Formula  Space group  Case  Method  Remark  Result
rutile germanium dioxide  -  antimony dopant on a germanium site, with the pure elements as reservoirs  hybrid DFT (HSE06)  not checked against measurements  formation energy (EF = Eg/2) 0.96 eV; energetically most favorable charge state, Fermi level halfway between VBM and CBM 1 e; formation energy at the VBM for charge state +1 -0.94 eV
gas-phase reaction ZnH(CF3) → Zn(CF3) + H  -  -  ωB97M(2)//PBE0-D3(BJ)  -  bond dissociation enthalpy (BDE) at 298 K 333.7 kJ/mol
clean tungsten (110) surface  -  ordered monolayer of the phosphonic acid C8H19O3P (R-PO(OH)2 → RPO3H* + ½ H2, R = octyl), 4.72 molecules per nm², 1 per cell  rev-vdW-DF2  this kind of calculation missed its lab check  d_SAM (top uncoated-surface atom to top adsorbate atom, excl. H) 11.6 angstrom
pristine Pt(111)  -  inhibitor layer of acetic acid (bound by AcOH → C2H3O2* + ½ H2), 1.67 nm² cell  r²SCAN+rVV10  this method missed its lab check on layers' densities and losses  saturation density of molecules, until sites are exhausted or further molecules bind over 0.5 eV more weakly than the first 7.2 molecules per nm²
α-quartz SiO2  P3221  B on Si's site, charge 0, spin 1/2, about C1 symmetry, nucleus: O with 2 Si at 1.60 to 1.62 Å, 2.59 Å from the atom with the most spin  DD-PBE0 on HSE06 geometries  -  ¹⁷O A_iso -4.47 MHz; A_dip(¹⁷O) (A∥ = A_iso + 2A_dip) -6.73 MHz; ¹⁷O quadrupole coupling constant -5.56 MHz; spin density integrated over the atom's Voronoi cell 0.032 electrons
splitting of Al(CH3)3I* into Al(CH3)2I* + CH3* on the mixed aluminum/scandium-terminated Al3Sc(111) surface  -  -  RPBE//rev-vdW-DF2  an adsorbate has partly split; no saddle, as the path falls straight to the products  energy barrier of the proposed pathway from the adsorbed reactant 0.51 eV
gaseous ReH2⁺  -  quintet, cation of: rhenium dihydride  ωB97X-D3(BJ)  -  Re–H distance (center to ligand) 1.634 angstrom; H–Re–H interatomic angle 94 deg
fluorine-doped silicate glass (SiOF) with 7 at% F (Si36F8O68 supercell)  -  one Xe atom  transition-state theory on r²SCAN+rVV10  not checked against measurements; the glass is a bond-switching model; uncertain by an order of magnitude or more; a real film may be far more permeable  log₁₀[P/(mol m⁻¹ s⁻¹ Pa⁻¹)] for the dilute gas at 25 °C, 5-cell median -38.7; log₁₀[P/(mol m⁻¹ s⁻¹ Pa⁻¹)] for the dilute gas at 200 °C, 5-cell median -29.7; log₁₀[P/(mol m⁻¹ s⁻¹ Pa⁻¹)] for the dilute gas at 400 °C, 5-cell median -25.2; log₁₀[P/(mol m⁻¹ s⁻¹ Pa⁻¹)] for the dilute gas at 900 °C, 5-cell median -20.5
gaseous InH3(PH3)  -  name: trihydrido(phosphine)indium  ωB97M-V without VV10//ωB97X-D3(BJ)  not checked against measurements  mean static electronic polarisability 10.9 Å3
interstitial As at the Σ5 (210)[001] symmetric tilt grain boundary in diamond-cubic Si  -  charge 0, one solute atom per 0.99 nm²  DD-PBE0  not checked against measurements  E_seg,min (from a bulk Si interstitial site, negative if bound) -1.65 eV
free-standing GaTe monolayer with an F adatom  -  -  hybrid DFT (HSE06)  the same atoms are lower as another defect; such sites, shapes and spins missed their lab check  Δz of F above the outermost atomic plane (q = 0) 2.20 angstrom; net Bader charge of F in the 0 charge state -0.76 e; net magnetic moment from spin at q = -1 0.0 Bohr magnetons; d(F–Ga) to the nearest neighbour at q = -1 1.86 angstrom; Δz of F above the outermost atomic plane (q = -1) 1.34 angstrom; net Bader charge of F in the -1 charge state -0.80 e
fluorite PtAl2(110) with a flat, clean surface  -  primitive surface cell  PBEsol + Boltzmann transport  the same calculation in r2SCAN missed its lab check on pure metals  degree of diffuse electron scattering, 1 - p (0 when purely specular) 0.352; surface-scattering contribution to the resistivity–thickness product per surface, thick-film limit, averaged over current directions 5.10 μΩ cm nm; dρ/d(1/t) per surface in the thick-film limit, J ∥ [1-10] 4.01 μΩ cm nm; dρ/d(1/t) per surface in the thick-film limit, J ∥ [001] 6.19 μΩ cm nm; diffuse scattering fraction 1 - p before relaxation (0 for specular scattering) 0.271; excess resistivity × film thickness per surface, thick-film limit, assuming completely diffuse surface scattering 14.49 μΩ cm nm
gaseous IrH2Cl  -  name: chlorodihydridoiridium  PBE0-D3(BJ)//ωB97X-D3(BJ)  not checked against measurements  VIE 9.11 eV; ionization energy (adiabatic) 9.01 eV; EA_v 1.34 eV; adiabatic electron affinity (AEA) 2.46 eV; VDE (anion) 2.81 eV
nitrogen substituting for oxygen in amorphous indium gallium zinc oxide (In:Ga:Zn = 4:1:1)  -  at an O site originally bonded to Ga at 2.00 Å, Zn at 2.07 Å, In at 2.27 Å, In at 2.30 Å  DFT (r2SCAN)  a learned potential made the glass; not checked against measurements, and a related check on crystals missed; the RPA puts such levels lower in energy; one site in one model  transition level ε(+/−) measured down from the CBM 0.06 eV
coherently strained Cu on W(110)  -  3 monolayers  r²SCAN+rVV10  -  work function Φ 4.59 eV; shortest adlayer–W(substrate) interatomic distance, first adlayer 2.58 angstrom; net atomic charge from Bader analysis, per first-layer atom -0.15 e; top-layer spin magnetic moment per atom (Hirshfeld, absolute value) 0.00 Bohr magnetons; d-band center (εd) of the topmost layer relative to EF -2.18 eV
single Cu atom on free-standing monolayer 1H-MoS2 with a single Mo vacancy  -  -  HSE06+rVV10 on r²SCAN+rVV10 geometries  the same calculation in r2SCAN+rVV10 missed its lab check; the saddle is unconfirmed  transition-state energy relative to the isolated atom, for passage through the sheet -5.17 eV; transition-state energy for passing through the sheet, relative to an adatom on the pristine sheet -3.80 eV
missing O atom near the interface of Al2O3 with 4H-SiC(0001)  -  5.9 Å into the amorphous Al2O3 from interface 1, the Si face, (0001), of 4H-SiC against Al2O3, at a site bonded to 3 Al  hybrid DFT (HSE06)  one site in one model; a metastable level; includes a wider rearrangement of the stack; not converged with the cell's size; this method missed its lab check  defect level (+1/0) above EV of 4H-SiC 1.40 eV; (+1/0) level below EC of 4H-SiC 1.73 eV; Et − Ev (+1/0), a-Al2O3 3.55 eV; energy from the +1/0 transition level up to the amorphous Al2O3 CBM 1.88 eV
elementary step C2H5* + * → CH3CH* + H* on RuAl(100) with Al termination  -  -  harmonic transition-state theory on r²SCAN+rVV10//rev-vdW-DF2  the same calculation in rev-vdW-DF2 missed its lab check on barriers  log10(k1/s⁻¹), forward step, T = 200 °C -6.2; log10(k1/s⁻¹), forward step, T = 300 °C -2.9; log10(k1/s⁻¹), forward step, T = 400 °C -0.5; log₁₀(k_−1/s⁻¹), reverse step, per site with θ = 1 for each reacting adsorbate, T = 300 °C 6.1
wet-etch reaction in which aqueous HF2⁻ cleaves the P-O bond of PO(OH)2-OSi(OH)3 (a molecular model of phosphosilicate glass)  -  3 further explicit waters, etchant at 1 mol/L, associative path  ωB97M-V/SMD//B3LYP-D4  this method missed its lab check  Gibbs free energy barrier at 25 °C (largest rise from the reactants or any preceding minimum) 101.3 kJ/mol; log10 of the pseudo-first-order Eyring rate constant per bond in s⁻¹ at 25 °C and 1 mol/L etchant -5.0; Eyring log(k2/M⁻¹ s⁻¹) per bond at 25 °C and infinite dilution -0.4
NH2⁺ + H + 2e⁻ channel in electron ionization of gaseous NH3  -  -  ωB97M-V//ωB97X-D3(BJ)  -  thermodynamic energy threshold E_thr at 0 K 15.65 eV
Mg3La  Fm-3m  r2SCAN structure  hybrid DFT (HSE06)  -  ballistic conductance per unit area across the (001) plane 0.413 ×10¹⁵ S/m²; ballistic conductance per unit area across the (110) plane 0.432 ×10¹⁵ S/m²; ballistic conductance per unit area across the (111) plane 0.438 ×10¹⁵ S/m²
helium–indium neutral-atom pair in isolation  -  lowest electronic state found  scalar-relativistic r²SCAN  -  highest occupied molecular orbital (HOMO) energy at r = 0.07 Å -5.68 eV; highest occupied molecular orbital (HOMO) energy at r = 0.1 Å -5.62 eV; highest occupied molecular orbital (HOMO) energy at r = 0.125 Å -5.59 eV; highest occupied molecular orbital (HOMO) energy at r = 0.15 Å -5.58 eV; highest occupied molecular orbital (HOMO) energy at r = 0.2 Å -5.55 eV; highest occupied molecular orbital (HOMO) energy at r = 0.25 Å -5.42 eV
In-Ga-Zn oxide (amorphous, 1:1:2 metal atomic ratio)  -  In atom (neighbours O at 2.07, 2.08, 2.11 and 2.12 Å; nearest metal Zn at 2.91 Å; 4.34 Å from the defect) at an O vacancy holding one H (charge 0; as H on metal; the missing O was bonded to 1 In, 1 Ga and 2 Zn; nearest metals In at 2.0 Å, In at 2.0 Å, Zn at 2.1 Å, Ga at 2.6 Å and Zn at 3.3 Å)  DFT (r2SCAN)  not checked against measurements; a learned potential made the glass; it may ionize in a larger cell; this method's Ga and In couplings were 30 to 70% too small in two measured radicals; the isotropic part lacks core polarization; this form is never the stable one in HSE06  isotropic hyperfine interaction with the indium-115 nucleus 171 MHz; A_min(¹¹⁵In) (hyperfine principal value of smallest magnitude) 170 MHz; intermediate-magnitude principal value of the ¹¹⁵In hyperfine tensor 170 MHz; principal hyperfine parameter Aii of ¹¹⁵In (largest in magnitude) 174 MHz
low-density a-InGaZnO4 model with ρ = 4.75 g·cm⁻³  -  O atom (bonded to 1 In, 1 Ga and 1 Zn at 1.82 to 2.10 Å) (the higher in coupling of 2 such), defect-free, quenched sample 8  HSE06 on r²SCAN geometries  such values missed their lab check; a learned potential made the glass  C_Q(¹⁷O) 6.05 MHz
wurtzite Al0.67Sc0.33N with C on 4.17% of the anion sites and O on 4.17% of the anion sites  -  stress-free, one quasi-random Al32Sc16C2N44O2 cell  DFT (r2SCAN)  the same calculation in r2SCAN+rVV10 missed its lab check  ε∞,⊥ 5.01; extraordinary component of the high-frequency dielectric tensor, E ∥ c 5.37
bond-breaking step that turns adsorbed CH2NH into adsorbed CHNH plus hydrogen adatom on N/Ti-terminated TiN(100)  -  -  harmonic transition-state theory on RPBE//rev-vdW-DF2  -  log10(k1/s⁻¹), forward step, T = 200 °C -2.4; log10(k1/s⁻¹), forward step, T = 300 °C 0.0; log10(k1/s⁻¹), forward step, T = 400 °C 1.7; log₁₀(k_−1/s⁻¹), reverse step, per site with θ = 1 for each reacting adsorbate, T = 300 °C 6.5; log10 of the fraction of gas-phase collisions with the surface that lead to reaction at 300 °C -12.7
bare Ru(0001)  -  Ti atom (in Cl3Ti; bonded to 3 Cl, and to Ru of the surface) of the adsorbed product of the step TiCl4 → TiCl3* + Cl*, coverage 0.99 per nm²  PBEsol ΔSCF on r²SCAN+rVV10 geometries  its lab check passed, but had no case like this; its calibration, in a metal, may not carry over; the product may have lower forms; less sure for a transition metal in a compound  Ti 2p3/2 BE (vs. EF, one-point calibration to experiment) 454.52 eV
LaSi2  I41/amd  0.2 at.% excess La  RPBE + transition-state theory with r²SCAN vibrations  the same calculation in r2SCAN missed its lab check on diffusion in compounds; leaves out a mechanism that could be faster; a lower path may exist  local Arrhenius slope −kB ∂ln D/∂(1/T) at 300 °C for net-transport, non-tracer D of whole formula units along c 3.88 eV; log10 Dc of whole formula units (Dc in cm²/s, net transport along c, not tracer) at 100 °C -50.4; log10 Dc of whole formula units (Dc in cm²/s, net transport along c, not tracer) at 300 °C -32.1; log10 Dc of whole formula units (Dc in cm²/s, net transport along c, not tracer) at 400 °C -27.0
third transition state in the aqueous cleavage of the Si-N bond of Si(NHSiH3)F2-NHSiH3 (a cluster model of silicon nitride) by F⁻  -  3 further explicit waters, etchant at 1 mol/L, associative path; at this point: Si-F forms  B3LYP-D4/C-PCM  -  Si-N bond distance (bond to the leaving group) 1.955 angstrom; magnitude of the imaginary wavenumber 113 cm^-1; d(Si–F) of the forming bond 2.551 angstrom; attack angle relative to the bond to the leaving group 70 deg
zincblende GeSi  -  palladium dopant on a germanium site  r²SCAN with HSE06 band edges  a further charge may be stable; a charge may not be stable  lowest thermodynamically stable charge state -2 e
metathesis reaction MoF6 + AlH3 → MoHF5 + AlH2F in the gas phase  -  -  r²SCAN-D4//ωB97X-D3(BJ)  not checked against measurements  enthalpy of the singlet transition state for step 2 of 2 relative to the separated reactants at 298 K -89.1 kJ/mol
initially bare Al(100), after adsorbing 12.6 O per nm²  -  removal of one surface atom as Al(g), 1.27 nm² cell  rev-vdW-DF2//r²SCAN+rVV10  not checked against measurements; a rebuilt layer, which a real surface needn't reach; an upper bound  minimum removal energy over the sites sampled, any ligands coming from the surface 5.58 eV